{"formula": "tantalum nitride", "case": "thin film exposing the (10-10) face, thickness t ≈ 8 Å", "xc": "DFT (PBE)", "vacuum work function [eV]": 4.32}
{"formula": "wurtzite aluminum arsenide", "case": "(11-20)-oriented surface, film 8.0 angstroms in thickness", "xc": "DFT (PBEsol)", "surface energy per unit area [J/m^2]": 0.72}